First-principles data

## regular Si-N bond near the nitridated SiO2/4H-SiC interface on either polar face of 4H-SiC, 1.6 Å into the amorphous SiO2 from interface 1, the Si face, (0001), of 4H-SiC against nitrided SiO2, total charge 0, reaction: Si-N + H2O → Si-OH + H-N
r²SCAN+rVV10 results
remark: one path at one site in one model; may include a change elsewhere in the stack; not checked against measurements
forward barrier height: 1.33 eV
E_TS − E_FS: 0.95 eV
ΔE = E_final − E_initial: 0.37 eV

## H2* → 2 H* over hfac-covered Ru(0001) at an hfac density of 1.9 nm⁻², 1.59 nm² cell, hfac: hexafluoroacetylacetonate
rev-vdW-DF2 results
remark: this method missed its lab check on clean surfaces' barriers; the clean surface's value is doubtful; the clean surface's cell may differ in width
transition-state destabilization relative to the clean surface, both energies referenced to the gas (positive = less stable): 0.00 eV

## an O vacancy with added N near the interface of Al2O3 on GaN(0001), 0.8 Å into the amorphous Al2O3 from interface 1, the Ga face, (0001), of GaN against Al2O3
HISS results
remark: one site in one model; the same calculation in HSE06 missed its lab check
thermodynamic charge transition level ε(+1/0) referenced to the GaN valence band maximum: 1.11 eV
thermodynamic charge transition level ε(0/-1) referenced to the GaN valence band maximum: 1.85 eV

## β-phase Si3N4 (0001) surface with areal densities of 6.0 NH2/nm² and 6.0 NH/nm², band of the symmetric N-H stretch of weakly hydrogen-bonded NH2 bonded to Si (4 modes per cell) at the reacting site before the step N-H* + HfCl4 → N-HfCl3* + HCl, 1.5 nm² supercell
r²SCAN+rVV10 results
mean bond length ⟨r⟩ of the stretching bonds: 1.011 Å
longitudinal Cartesian force constant between the bonded atoms: 41.8 eV/Å²
H···N H-bond distance: 2.24 Å

## amorphous In-Zn oxide (In:Zn = 1:5), mean spectrum of 8 random O atoms, defect-free, quenched sample 2, 1 eV broadening, energy scale calibrated to ZnO's measured peak
LAK with a full core hole on r²SCAN geometries results
remark: such values missed their lab check; a learned potential made the glass
O K-edge absorption onset at a cross section of 0.25 Mb: 531.70 eV
spectral centroid E_c of the oxygen K-edge absorption in the range 528 to 548 eV: 538.53 eV
oxygen K-edge absorption peak energy (1st of 2 peaks): 534.4 eV
energy position of oxygen K-edge XANES peak 2 of 2: 536.9 eV

## monoclinic HfO2(001) on amorphous SiO2, interstitial H (charge +1; 3.3 Å into the amorphous SiO2 from the interface; nearest its centre are H at 0.0 Å, O at 1.0 Å and O at 2.2 Å) in a stack
PBEsol on HSE06 geometries results
remark: atoms' shifts narrowly missed their lab check; one small model of the interface
initial-state O 1s core-level shift (CLS) in binding energy due to the defect for a single atom at 3.3 Å from its centre (lower in value of 2 inequivalent sites there): 0.69 eV
defect-induced O 1s core-level binding energy shift (initial-state approximation, single atom at 3.3 Å from the defect centre, higher-valued of 2 groups there): 0.95 eV
initial-state contribution to the defect-induced O 1s binding-energy shift of an atom 3.4 Å from the defect's center: 0.37 eV
initial-state O 1s core-level shift (CLS) in binding energy due to the defect for a single atom at 3.6 Å from its centre (lower in value of 2 inequivalent sites there): 0.37 eV
defect-induced O 1s core-level binding energy shift (initial-state approximation, single atom at 3.6 Å from the defect centre, higher-valued of 2 groups there): 0.68 eV
initial-state contribution to the defect-induced O 1s binding-energy shift of an atom 3.7 Å from the defect's center: 0.40 eV

## α-cristobalite SiO2(101) slab bearing 4.9 single silanols (≡Si-OH) per square nanometer of surface, band of the O-H stretch of weakly hydrogen-bonded OH bonded to Si (the lower in wavenumber of 2 such; one mode per cell) at the reacting site before the step O-HfCl3* + glycol → O-HfCl2(OCH2CH2OH)* + HCl (earlier: HfCl4 binds at O-H and loses Cl as HCl), 1.6 nm² supercell
rev-vdW-DF2 results
remark: such values missed their lab check in r2SCAN+rVV10
ω_harm: 3555 cm^-1

## amorphous In-Ga-Zn oxide (In:Ga:Zn = 1:2:1), Zn atom (bonded to 4 O; 3.53 Å from the defect) at an O vacancy holding one H (charge +1; as H on metal; the missing O was bonded to 1 In, 1 Ga and 1 Zn; nearest metals Ga at 1.8 Å, Zn at 2.3 Å, In at 2.6 Å, Ga at 3.2 Å and Zn at 3.3 Å)
r2SCAN meta-GGA results
remark: such values missed their lab check; a learned potential made the glass
nuclear quadrupole coupling constant C_Q of ⁶⁷Zn: 23.3 MHz
quadrupolar asymmetry: 0.22